First-principles data

Q: What does r2SCAN on r2SCAN+rVV10 geometries give for the reaction Si-CH3 + CH3OH → Si-OCH3 + CH4 of one molecule with one Si-CH3 bond in OSG network (SiCOH) of composition Si22C22O33H66 with as many CH3 groups as silicon atoms (at one 1.85 Å Si–C linkage selected for a low-energy final state, target Si bonded to 3 O and 1 C, leaving C to 3 H and 1 Si, with Si–C–X angles of 111°, 111° and 112°) (remark: barely checked against measurements; the glass is a bond-switching model; probably about 0.2 eV too low, to judge by coupled cluster on molecules)?
A: The energy of the transition state with respect to the separated reactants (free molecule and glass) is 1.94 eV and the activation energy relative to the molecule's lowest-energy state next to the bond is 1.65 eV.